First-principles data

NiPt7Cu (#44) / SevenNet-l3i5 (machine-learned potential) / enthalpy of formation: 0.0 eV/atom